Calculated properties

low-density a-InGaZnO4 model with ρ = 5.53 g·cm⁻³, O atom (bonded to 3 Ga; 1.74 Å from the defect) at interstitial H (charge -1; as a hydroxyl; nearest metals Ga at 2.4 Å, In at 2.6 Å, In at 2.7 Å, Ga at 2.7 Å and Ga at 2.9 Å) / LAK on r2SCAN geometries (remark: such values missed their lab check; a learned potential made the glass; metals trap two of the electrons, and in HSE06 such forms are almost never as stable as charge +1; the sign means little, as η is near 1) / NQCC C_Q for ¹⁷O -4.39 MHz